First-principles data

r²SCAN+rVV10 run on a Si dangling bond (backed by three O) near the interface of SiO2 on Si0.75Ge0.25(001) strained to Si, 3.6 Å into the amorphous SiO2 from interface 2, total charge 0, reaction: Si-H + NH3 → Si-NH2 + H2 (remark: one path at one site in one model; not checked against measurements) finished: energy of the transition state relative to the neutral passivated site alone and NH3 in the gas = 1.15 eV
HSE06 run on c-diindium trioxide, O–Ga complex (Oᵢ–Ga_In), charge +1, spin 1/2, on the In site with 6 O at a mean 2.19 Å, about C1 symmetry, nucleus: In with 6 O at 2.13 to 2.24 Å, 4.7 Å from the atom with the most spin (remark: the isotropic part lacks core polarization) finished: isotropic ¹¹⁵In hyperfine coupling a = -8.13 MHz, axial ¹¹⁵In hyperfine coupling b (A∥ = a + 2b) = 1.08 MHz
PBEsol (partly with r²SCAN force constants) + T-matrix and Boltzmann transport run on corundum-type gallium sesquioxide, Ga-site Cu (CuGa), neutral, 2 unpaired electrons, 1e20 defects/cm³, averaged over directions (remark: the same calculation in r2SCAN missed its lab check; leaves out scattering by the defect's spin or reorientation) finished: lattice thermal conductivity at 200 K = 25.6 W/(m K), lattice thermal conductivity at 400 K = 10.8 W/(m K), lattice thermal conductivity at 600 K = 7.00 W/(m K)
harmonic transition-state theory on optB88-vdW//rev-vdW-DF2 run on the reaction Ir(CH2CHCH2)2* + O* → Ir(CH2CHCH2)(CH2CHCH)* + OH* on Ir(100) (remark: the same calculation in rev-vdW-DF2 missed its lab check on barriers) finished: log10 of the forward rate constant in s⁻¹ (200 °C, per site at unit coverages) = 4.4, log10 of the forward rate constant in s⁻¹ (300 °C, per site at unit coverages) = 5.8, log10 of the forward rate constant in s⁻¹ (400 °C, per site at unit coverages) = 6.8, log10 of the backward rate constant in s⁻¹ (300 °C, per site at unit coverages) = 2.7
rev-vdW-DF2 run on pristine Ru(0001) slab, band of the antisymmetric C-H stretch of CH3 bonded to Ru and Si (2 modes per cell) at the reacting site after the step SiHMe3 → SiMe3* + H*, 1.0 nm² cell (remark: not checked against measurements; the product may have lower forms) finished: infrared intensity (per cell, field normal to the surface) = 0.0 km/mol
PBEsol ΔSCF on r²SCAN+rVV10 geometries run on pristine cobalt (0001) substrate, O atom (bonded to H and O, and to Co of the surface) of intact adsorbed H2O2, coverage 1.19 per nm² (remark: not checked against measurements; at best metastable, as a reacted form is lower) finished: core-level O 1s binding-energy shift (relative to O bonded to H and O in gaseous H2O2, after adding the adsorbate-free surface's work function) = -2.97 eV
harmonic transition-state theory on r²SCAN+rVV10//rev-vdW-DF2 run on reaction Rh(acac)(cod)* → Rh(cyclo[CH2CH2CHCHCH2CHCHCH])(acac)* + H* on Rh(111) precovered with 15.9 Zn per nm², 1.57 nm² cell, acac: acetylacetonate, cod: 1,5-cyclooctadiene (remark: the same calculation in rev-vdW-DF2 missed its lab check on clean surfaces' barriers; the slab's lower magnetic state isn't used; may be too fast, as any rise to the separated fragments isn't counted) finished: log10 of the forward rate constant in s⁻¹ (200 °C) = -0.1, log10 of the forward rate constant in s⁻¹ (300 °C) = 2.2, log10 of the forward rate constant in s⁻¹ (400 °C) = 3.9, log10 of the reaction probability per collision from the gas (300 °C) = -7.1
rev-vdW-DF2 run on the reaction SiClCH3* → CH3* + SiCl* on Si/Ti-terminated Ti5Si3(0001) (remark: not checked against measurements; the program warned about an electronic state) finished: reaction energy (each species adsorbed separately) = -0.21 eV
r2SCAN run on amorphous In-Ga-O with In:Ga = 2:1, O atom (bonded to 3 In and 1 Ga at 1.92 to 2.43 Å), defect-free, quenched sample 4 (remark: such values missed their lab check; a learned potential made the glass) finished: quadrupole coupling C_Q of ¹⁷O = 2.09 MHz, field-gradient asymmetry η = 0.76
PBEsol run on bare (0001) surface of α-Al₂O₃, band of the Si-O stretch of O bonded to three Al and Si (mixed with the symmetric Al-O stretch of O bonded to three Al and Si; one mode per cell) at the reacting site after the step SiMe3(NMe2) → SiMe3* + NMe2*, 1.4 nm² cell (remark: such values missed their lab check in r2SCAN+rVV10; other bonds also changed, which the equation doesn't show; the product may have lower forms; less sure, as it couples to atoms that were held) finished: harmonic wavenumber = 685 cm-1
HSE06-D3(BJ)//r²SCAN+rVV10 run on chlorine-passivated Si₀.₅Ge₀.₅(100)-2×1 surface with a single Cl bonded to every dimer atom, etch step (*Ge)2GeCl2 + HCl(g) → (*Ge)GeCl3 + *GeH (HCl breaking the Ge-Ge back bond; once the site has reacted with 1 HCl), at the Ge that starts bonded to Cl at 2.17, Cl at 2.18, Ge at 2.45 and Ge at 2.46 Å, whose 2.46 Å bond breaks, 1.22 nm² cell (remark: r2SCAN+rVV10 missed its lab check on barriers; includes the strain of a crowded layer; one random arrangement of the alloy) finished: activation barrier (from the adsorbed state) = 1.77 eV, transition-state energy (relative to the separated reactants) = 1.57 eV, reverse barrier = 1.66 eV, overall barrier (largest rise from any state to a later one) = 1.77 eV
DLPNO-CCSD(T)/CBS//B3LYP-D4 plus ωB97M-V/SMD solvation run on acid hydrolysis of the Si-C bond of SiF₃-CH₂F by H₃O⁺ in water (cluster model of an as-deposited or plasma-treated low-k film), 3 further explicit waters, etchant at 1 mol/L, associative path (remark: this method missed its lab check; in ωB97M-V/SMD it lies below a neighboring minimum, so is no barrier from that side; probably too high, as the hydronium must stay beside the bond) finished: Gibbs energy of the first transition state relative to the separated reactants (Si-O forms and H transfer, 25 °C) = 46.7 kJ/mol
PBEsol run on Cl substituting for Co at the coincidence interface of B20 CoSi(001) with Ti(0001), one solute atom per 1.15 nm², matched at 6:15 surface cells, rotated by 0°, Ti strained by 3.4% and -0.5% (remark: the same calculation in r2SCAN missed its lab check; an idealized interface, with no sites tried inside the Ti; the partner has distorted; a lower, rearranged form isn't counted; the interface was relaxed in a higher electronic state; the conductor would break within itself first) finished: Rice-Wang change in the work of separation per solute atom (negative if embrittling) (solute on the CoSi fracture surface) = -1.52 eV
PBEsol on r²SCAN geometries run on N₂TaTi (I4₁/amd), migration of the Si interstitial, an ordered alloy (remark: not checked against measurements) finished: energy of the true interstitial above the lowest form, where it takes a host atom's site = 0.00 eV
HSE06 run on alpha-germanium(II) selenide (Pnma), interstitial Li atom (Liᵢ) (remark: this charge state isn't settled) finished: distance from the Li atom to its nearest neighbour, Se (charge -1) = 2.42 Å
PBE0-D3(BJ)/SMD//B3LYP-D4 run on the aqueous cleavage of the Si-Si bond of SiH3-SiH3 (a cluster model of silicon) by OH⁻, 4 further explicit waters, etchant at 1 mol/L, associative path (remark: this method missed its lab check) finished: Gibbs energy of the product complex relative to the separated reactants (25 °C) = -61.8 kJ/mol
r²SCAN-D4//ωB97X-D3(BJ) (ωB97X-V for some structures) run on reactant complex of the gas-phase oxidative addition Ru(cymene) + HBr → RuH(cymene)Br, triplet; cymene: p-cymene (remark: not checked against measurements) finished: enthalpy at 298 K relative to the separated reactants = -71.7 kJ/mol
r²SCAN-D4/SMD//B3LYP-D4 run on aqueous cleavage of the Si-N bond of Si(SiH3)(NH2)2-NHSiH3 (a cluster model of silicon-rich nitride) by HF with H3O⁺, 3 further explicit waters, etchant at 1 mol/L, its parts already together, associative path (remark: this method missed its lab check; probably overstates the barrier, as another protonated group would leave first; ωB97M-V's Si-N barriers are far below those from measured etch rates) finished: Gibbs energy barrier at 25 °C (largest rise from the reactants or any minimum reached first, even off the path) = 36.4 kJ/mol, log10 of the Eyring rate per bond in s⁻¹ (25 °C, 1 mol/L of preassociated etchant) = 6.4
RPBE ΔSCF on r²SCAN+rVV10 geometries run on O-covered Pt(111) (0.25 ML, fcc sites, 2×2), C atom (in C9H9O3Ru; bonded to O and Ru) of the adsorbed product of the step Ru(dmbd)(CO)3 → C9H9O3Ru* + H* (Ru(dmbd)(CO)3 dissociates at a C-H bond of one of the diene's methyls; dmbd = 2,3-dimethylbutadiene), coverage 0.94 per nm² (remark: its lab check passed, but had no case like this; the program warned about the relaxation's electronic state; the product may have lower forms) finished: core-level C 1s binding energy (from the Fermi level, calibrated to one measured line) = 286.15 eV
detailed balance with unit sticking on rev-vdW-DF2 run on Al(N(CH3)2)2I adsorbed on Al/Cu-terminated η2-CuAl(001) (axes b < c < a) (remark: this method missed its lab check on binding energies) finished: log10 of the desorption rate constant in s⁻¹ (200 °C) = -13.4, log10 of the desorption rate constant in s⁻¹ (300 °C) = -7.6, log10 of the desorption rate constant in s⁻¹ (400 °C) = -3.5
r²SCAN with HSE06 band edges run on ordered inverse spinel dizinc stannate (P4₁22), Zn-site Ta (TaZn), on the 4a site with 6 O neighbours at a mean 2.13 Å, with the pure elements as reservoirs (remark: a lower state may be missing; an unsure finite-size correction; not checked against measurements) finished: formation energy with Fermi level in mid gap = -4.93 eV, most stable charge with Fermi level in mid gap = 3 e
r2SCAN run on Os (osmium) (P6₃/mmc), migration of the F interstitial, at the highest saddle for diffusion in three dimensions, F next to 4 Os finished: shortest F-Os distance = 1.93 Å, distance of F from the nearest ideal Os site = 1.58 Å, length of F's hop = 1.58 Å
r2SCAN run on Re (rhenium) (P6₃/mmc), Hf diffusing by the vacancy mechanism, on Re's site, paired with a vacancy of Re finished: Bader charge of Hf (in the lowest state) = 1.49 e, magnetic moment of Hf (in the lowest state) = 0 μB, relaxation volume (in the lowest state) = 0.7 Å³, shortest Hf-Re distance (in the lowest state) = 2.68 Å
ωB97M-V/SMD//B3LYP-D4 with no outer waters run on aqueous [ZnBr2(H2O)2], tetrahedral, singlet finished: HOMO energy = -9.629 eV, LUMO energy (may be a diffuse state) = 0.658 eV, continuum solvation energy = -141.7 kJ/mol, dipole moment = 13.80 D
PBE0-D3(BJ)//ωB97X-D3(BJ) run on silylation channel of the gas-phase Pt(CH₃)₂(CO)₂ + Si₂H₆ reaction leading to Pt(SiH₃)(CH₃)(CO)₂ + SiH₃CH₃ (remark: not checked against measurements) finished: reaction enthalpy at 298 K = -80.1 kJ/mol
HSE06 run on a-SnO₂ containing one V_O, mean over 4 sites with 4 Sn around the O site, Fermi level at the conduction band minimum, against ½O2 (remark: a learned potential made the glass; not checked against measurements) finished: formation energy (charge +2) = 1.27 eV
HSE06 + one-dimensional multiphonon theory run on HfZrO₄ (hafnium zirconate) (Pc), vacancy–Ga complex (VO–GaHf), on the O site with 2 Hf + 1 Zr neighbours at a mean 2.11 Å, net spin 1 μB at charge 0 and 0 μB at charge -1 (remark: one charge is never the lowest (negative U); one vibration describes it poorly; such values missed their lab check badly, and real capture can be far faster) finished: direct multiphonon capture cross-section at 300 K (electron capture at charge 0) = 3.9e-17 cm², direct multiphonon capture cross-section at 150 K (electron capture at charge 0) = 2.9e-17 cm², direct multiphonon capture cross-section at 450 K (electron capture at charge 0) = 5.9e-17 cm², direct multiphonon capture coefficient at 300 K (electron capture at charge 0) = 3.4e-10 cm³/s, activation energy of the capture cross-section near 300 K (electron capture at charge 0) = 0.02 eV
PBEsol run on substitutional Ru on Al sites at the Al₃Sc(111)/TiN(111) interface (Ti-terminated TiN), one solute atom per 0.87 nm², matched at 1:4 surface cells, rotated by 0°, TiN strained by -3.4% and -3.4% (remark: the same calculation in r2SCAN missed its lab check; an idealized interface, with no sites tried inside the TiN; the conductor would break within itself first) finished: Rice-Wang change in the work of separation per solute atom (negative if embrittling) (solute on the Al3Sc fracture surface) = 0.13 eV
PBEsol run on P21/c Hf₀.₅Zr₀.₅O₂ co-doped with 3.12% Al on the cation sublattice and 1.56% H on the anion sublattice, stress-free, one quasi-random Zr16Hf15AlO63H cell (remark: not checked against measurements) finished: mean optical permittivity = 5.09
HSE06 on r²SCAN geometries run on amorphous multicomponent oxide with In, Ga and Zn cations in a mole ratio of 2:1:1, O atom (bonded to 2 In, 1 Ga and 1 Zn at 1.97 to 2.23 Å), defect-free, quenched sample 8 (remark: such values missed their lab check; a learned potential made the glass) finished: quadrupole coupling C_Q of ¹⁷O = 1.67 MHz
rev-vdW-DF2 run on splitting of surface-bound SiH₂Cl₂ into surface-bound SiHCl₂ and H on the Ni/Si-terminated (111) face of NiSi already carrying 2.6 PF₃ adsorbates per square nanometer, 1.16 nm² cell (remark: this method missed its lab check on clean surfaces' barriers; the barrier may be too high, as the path starts above the reactants' lowest state; the layer rearranges into a higher form than its reference, and a lower one may exist) finished: activation barrier from the adsorbed reactant = 0.67 eV, reverse activation barrier from the separately adsorbed products = 1.98 eV, energy of the transition state relative to the gas-phase reactant = 0.31 eV
r²SCAN+rVV10 run on amorphous InGaZnO₄ surface with 6.9 OH groups per nm², band of the C-C stretch of CH3 bonded to C (mixed with the wag of SiH2 bonded to N and O; the lower in wavenumber of 2 such; 2 modes per cell) at the reacting site before the step O-H* + O-SiH2(NEt2)* → (O)2SiH2* + HNEt2 (earlier: SiH2(NEt2)2 binds at O-H and loses NEt2 as HNEt2), 1.2 nm² cell (remark: not checked against measurements; one small patch, and a learned potential made the glass) finished: infrared intensity (per cell, field normal to the surface) = 19 km/mol